Calculated properties

DFT (PBEsol) predicts that the (10-10) surface plane of NiAs-type molybdenum mononitride (10.0 Å film) has a specific surface energy of 1.66 J/m2. WC gives the (0 0 1) surface plane of rock-salt lead telluride in Fm-3m, #225 (16.1 Å film) (remark: doubtful: it includes the strain energy of another functional's geometry) a specific surface energy of 0.26 J/m2.